DFT-r2SCAN predicts that Ca2Cu3AuSn4 (space group P-4m2) has an interband ε2 (0.5 eV) of 50, an interband ε2 (0.75 eV) of 35, an interband ε2 (1 eV) of 20, an interband ε2 (1.25 eV) of 24, an interband ε2 (1.5 eV) of 17 and an interband ε2 (2 eV) of 8.8.

DFT-r2SCAN predicts that Sc<sub>6</sub>IrPt<sub>5</sub> (space group Cmmm) has an interband ε2 (3 eV) of 3.9 and an interband ε2 (5 eV) of 18.

DFT-r2SCAN gives Ga<sub>3</sub>Bi (space group Pm-3m) an interband ε2 (0.5 eV) of 132, an interband ε2 (0.75 eV) of 104, an interband ε2 (1 eV) of 72, an interband ε2 (1.25 eV) of 51, an interband ε2 (1.5 eV) of 32 and an interband ε2 (2 eV) of 14.

DFT-r2SCAN predicts that MgRh<sub>4</sub>Sn<sub>3</sub> (space group I4/mmm) has an interband ε2 (3 eV) of 11 and an interband ε2 (5 eV) of 7.6.

DFT-r2SCAN gives YZrIr (space group Pnma) an interband ε2 (3 eV) of 14 and an interband ε2 (5 eV) of 11.

DFT-r2SCAN gives CoNiIr<sub>2</sub> (space group C2/m) an interband ε2 (3 eV) of 18 and an interband ε2 (5 eV) of 6.2.

DFT-r2SCAN predicts that BaCa<sub>2</sub>Pd<sub>2</sub> (space group C2/m) has an interband ε2 (0.5 eV) of 33, an interband ε2 (0.75 eV) of 33, an interband ε2 (1 eV) of 27, an interband ε2 (1.25 eV) of 22, an interband ε2 (1.5 eV) of 16 and an interband ε2 (2 eV) of 9.4.

DFT-r2SCAN predicts that Mn6RuIr (space group P4/m) has an interband ε2 (0.5 eV) of 59, an interband ε2 (0.75 eV) of 52, an interband ε2 (1 eV) of 38, an interband ε2 (1.25 eV) of 30, an interband ε2 (1.5 eV) of 26 and an interband ε2 (2 eV) of 31.